Calculations on gaseous YCl2I (name: dichloroiodoyttrium) with B2GP-PLYP-D3(BJ)//ωB97X-D3(BJ) (remark: not checked against measurements; probably a little low, as the bonds to iodine come out too short) yield a vertical electron affinity of 1.47 eV and an anion vertical detachment energy of 1.72 eV.